First-principles data

According to r2SCAN-D4//ωB97X-D3(BJ), the gas-phase reaction NH3 + Si(O)(OSiH3)2 → Si(OH)(NH2)(OSiH3)2 (second reactant: a molecular model of a silanone, which is an Si=O; surface modeled: silica) (remark: not checked against measurements) has a heat of reaction ΔH at 298 K of -252.6 kJ mol⁻¹.
At the r2SCAN level, the 96 O atoms in amorphous In-Ga-Zn oxide (In:Ga:Zn = 1:3:2) (defect-free, quenched sample 3) (remark: not checked against measurements; a learned potential made the glass) shows a one-sigma scatter of initial-state 1s BE shifts among O atoms of 0.34 eV, a minimum initial-state ΔBE(O 1s) referenced to the average BE of -0.83 eV and a max. initial-state O 1s BE shift (vs. the mean of these O atoms) of 0.83 eV.